Calculated properties

amorphous multicomponent oxide with In, Ga and Zn cations in a mole ratio of 2:3:1, O atom (bonded to 1 In and 2 Ga at 1.85 to 2.14 Å), defect-free, quenched sample 5; r2SCAN meta-GGA (remark: such values missed their lab check; a learned potential made the glass); ¹⁷O NMR quadrupolar coupling parameter C_Q: 4.37 MHz; quadrupolar asymmetry: 0.77
ZrC in Fm-3m, Feᵢ defect; RPBE on r²SCAN geometries (remark: not checked against measurements); Fe defect formation energy (reference: elemental bulk Fe): 5.28 eV
otherwise clean Si(001)-2×1, reaction SnCl3* → SnCl2* + Cl* (decomposition of an adsorbed fragment; the group's Cl moves to a surface Si atom that is three or more bonds from its site, and its Sn atom bonds to a surface Si atom that is three or more bonds from its site) at the two atoms of one dimer (Si-SnCl3 and Si-Cl), 2.36 nm² cell; r²SCAN+rVV10 (remark: this method missed its lab check on barriers; a higher saddle may lie on the way; may be too high, as neighbouring dimers tilt alike at a saddle; the saddle covers only a later part of the step; the surface rearranged as it relaxed); activation energy relative to the initial point of the path: 0.10 eV; overall activation energy, largest rise from any state to a later one: 0.10 eV
the product complex of the gas-phase ligand exchange NbHF4 + AlH3 → NbH2F3 + AlH2F, singlet; ωB97X-D3(BJ); d(Nb–F) for the bond broken by the reaction: 3.91 Å; Mayer bond order of the Nb–F bond broken in the reaction: 0.00; d(Al–H) for the bond broken by the reaction: 2.75 Å; Mayer bond order of the Al–H bond broken in the reaction: 0.00; Nb–H distance (bond formed in the reaction): 1.72 Å; Mayer bond order (MBO) of the Nb–H bond created during the reaction: 0.98
monoclinic (P21/c) Hf0.5Zr0.5O2 with C on 3.12% of the anion sites and compensating vacancies on 3.12% of the O sites, stress-free, one quasi-random Hf16Zr16C2O60 cell; r²SCAN+rVV10 (remark: not checked against measurements); total energy relative to the ferroelectric orthorhombic phase (Pca21): -33.0 meV per formula unit
[Cr(C₂H₆O₇P₂)(H₂O)₄]⁺(aq) = [Cr(C₂H₅O₇P₂)(H₂O)₄](aq) + H⁺(aq), ligand, in any protonation state: 1-hydroxyethane-1,1-diphosphonate; r²SCAN-D4/SMD//B3LYP-D4 with 12 explicit outer waters (remark: the same calculation in ωB97M-V/SMD missed its lab check; the method's mean absolute error on like measurements is 2.6 log units); acid dissociation constant (pKa) at 25 °C: 2.8
ferroelectric orthorhombic HfO₂, (Al(Hf)–Sc(Hf)) defect complex, charge -1, spin 1/2, about C1 symmetry, nucleus: O with 1 Al at 1.99 Å and 2 Hf at 2.05 to 2.17 Å, 2.32 Å from the atom with the most spin; r²SCAN on HSE06 geometries (remark: this charge is never the stable one; the electron may be partly the host's own; in a test radical the isotropic part was over 25% off the all-electron value); ¹⁷O isotropic hyperfine coupling constant: -51.5 MHz; electron–nuclear dipolar coupling constant T for ¹⁷O (A∥ = A_iso + 2T): -35.6 MHz
α-quartz SiO₂(0001) carrying 9.7 F per nm², etch step (*O)2SiF2 + Cl(g) → (*O)SiClF2 + *O• (Cl• breaking the Si-O back bond, from the Si side), 1.44 nm² cell; transition-state theory on HSE06-D3(BJ)//r²SCAN+rVV10 with a ωB97M-V cluster correction (remark: r2SCAN+rVV10 missed its lab check on barriers; semilocal DFT tends to lower or remove radicals' barriers); log10 of the first-order rate constant in s⁻¹ for reaction of the adsorbed reactant at 25 °C: -16.8; log10 of the first-order rate constant in s⁻¹ for reaction of the adsorbed reactant at 250 °C: -4.3
otherwise hydrogen-terminated Ge(110) surface, band of the symmetric B-H stretch of BH2 bonded to Ge (one mode per cell) at the reacting site after the step BH3(g) → BH2* + H* (at two bonded surface atoms (bare Ge and bare Ge)), 1.4 nm² cell; r²SCAN+rVV10 (remark: the product may have lower forms); average bond length for the stretching mode: 1.192 Å; interatomic force constant along the bond axis, from the Cartesian Hessian: 22.5 eV/Å²
Pt₂Al₃ in P-3m1, O substituting for Pt in an off-center position; r2SCAN meta-GGA (remark: not checked against measurements; a lower pair with a displaced host atom isn't counted); formation energy relative to the most stable O site in the extreme Pt-rich limit, where a native defect has zero formation energy: 0.62 eV
surface step Al(C₂H₅)₃(ads) → Al(C₂H₅)₂(ads) + C₂H₅(ads) on Al/Rh-terminated RhAl(110) with a preadsorbed F coverage of 9.9 nm⁻², 1.01 nm² cell; harmonic transition-state theory on rev-vdW-DF2 (remark: this method missed its lab check on clean surfaces' barriers; the layer has a lower arrangement that the search missed; the surface itself rearranges; counts from the reactant's rearranged layer; the top may be too high, as its layer is in a higher form than the reactant's; the search may have missed a lower arrangement of the layer; may include a further rebuilding of the surface; any barrier to entering the layer is left out; may be too fast, as any rise to the separated fragments isn't counted); base-10 logarithm of the reaction probability per incident gas molecule at 300 °C, if not blocked by the layer: 0.0
the reaction Ir(acac)3* → Ir(acac)2* + acac* on Ir(111) precovered with 11.2 Al per nm², 1.61 nm² cell, acac: acetylacetonate; r²SCAN+rVV10//rev-vdW-DF2 (remark: the same calculation in rev-vdW-DF2 missed its lab check on clean surfaces' barriers; the surface itself rearranges; the layer rearranges into a higher form than its reference, and a lower one may exist; the search may have missed a lower arrangement of the layer; DFT didn't follow the whole path); transition-state energy relative to the adsorbed reactant: 0.51 eV; E_TS relative to the gas-phase reactant: -3.69 eV